Computed values

compound  space group  case  functional  remark  result  expt.
ScAl4N5  Immm  -  r²SCAN  -  hole conductivity effective mass (directional harmonic mean) 0.504 m0; median energy of optical excitations 9.018 eV  -
Ba2MgN6Ge6O6  R-3  -  mBJ  -  hole conductivity effective mass (directional harmonic mean) 3.089 m0  -
AcLaTl2Te3Se  C2/m  -1% biaxial strain in the (001) plane  r²SCAN  -  hole conductivity effective mass (directional harmonic mean) 0.312 m0; E_strained − E_unstrained 1.211 meV/atom; mean in-plane stress (negative in compression) -0.510 GPa  -
CaO2  Pa-3  -  TM  -  hole conductivity effective mass (directional harmonic mean) 1.984 m0  -
K2LiGaF6  Fm-3m  -  HSE06  doubtful  hole conductivity effective mass (directional harmonic mean) 2.818 m0  -
CsBaAs  P-62m  -  r²SCAN  doubtful  hole conductivity effective mass (directional harmonic mean) 0.365 m0  -
rhombohedral Lu6MoO12  R-3  -  MS-B86bl  doubtful  hole conductivity effective mass (directional harmonic mean) 2.090 m0  -
N  P6_3/mmc  under biaxial strain of -1% in the (0001) plane  PBEsol+D3  doubtful  hole conductivity effective mass (directional harmonic mean) 3.436 m0  -
SnGe3O8  C2/m  -1% uniaxial strain along [100]  r²SCAN  -  hole conductivity effective mass (directional harmonic mean) 1.373 m0; E_strained − E_unstrained 0.669 meV/atom; uniaxial stress σ (positive in tension) -1.847 GPa  -
6H-ZnS  -  -  LDA  -  hole conductivity effective mass (directional harmonic mean) 0.373 m0  ZnS (phase not stated): hole mass = 0.58 m_e
C12H10Br2CdN2O4  P-1  in the C12H10Cl2CdN2O4 lattice  LDA  -  hole conductivity effective mass (directional harmonic mean) 1.125 m0  -
C5H13N3O3  P-1  under biaxial strain of -1% in the (001) plane  r²SCAN+D3(BJ)  doubtful  hole conductivity effective mass (directional harmonic mean) 8.356 m0  -
C8H12O4  P-1  at 6 GPa  rVV10  -  hole conductivity effective mass (directional harmonic mean) 2.082 m0  -
YScCu2O4  P-3m1  ε_biax = -3.6% in the (0001) plane, all other strains zero  PBEsol  doubtful  hole conductivity effective mass (directional harmonic mean) 1.472 m0  -
tellurite (TeO2)  -  under biaxial strain of -3% in the (001) plane  AK13  -  hole conductivity effective mass (directional harmonic mean) 0.993 m0  -
YLuAl2O6  P-3m1  +1% uniaxial strain along [1-100]  revTPSS  -  hole conductivity effective mass (directional harmonic mean) 1.180 m0; E_strained − E_unstrained -0.336 meV/atom; uniaxial stress σ (positive in tension) 1.774 GPa  -
Pb6STe5  C2/m  +2% biaxial strain in the (010) plane, other dimensions held  PBEsol  doubtful  hole conductivity effective mass (directional harmonic mean) 0.150 m0  -
BaSrMgGa2P4  Cm  -  mBEEF  -  hole conductivity effective mass (directional harmonic mean) 0.619 m0  -
HfZr2Se6  P-31c  +2% biaxial strain in the (0001) plane, other dimensions held  HLE17  -  hole conductivity effective mass (directional harmonic mean) 0.716 m0  -
Cd5ZnS3Se3  P3m1  -  r²SCAN  -  hole conductivity effective mass (directional harmonic mean) 0.332 m0  -
Te2O2SeS  Pm  ε_biax = +2% in the (001) plane, all other strains zero  rev-vdW-DF2  doubtful: it relaxed to a cell whose proportions differ from the given one's by over 8%  hole conductivity effective mass (directional harmonic mean) 0.615 m0; median energy of optical excitations 3.199 eV; E_strained − E_unstrained 4.433 meV/atom; mean in-plane stress (negative in compression) 1.924 GPa  -
SrPbBi4O8  Cm  -  LDA  doubtful  hole conductivity effective mass (directional harmonic mean) 3.759 m0  -
scheelite-type YVO4  -  ε_biax = +2.4% in the (100) plane, all other strains zero  r²SCAN  -  hole conductivity effective mass (directional harmonic mean) 2.400 m0; mean in-plane stress (negative in compression) 7.306 GPa  -
MnGeO2  Cmc2_1  under biaxial strain of -2% in the (010) plane  r²SCAN+rVV10  doubtful  hole conductivity effective mass (directional harmonic mean) 2.002 m0  -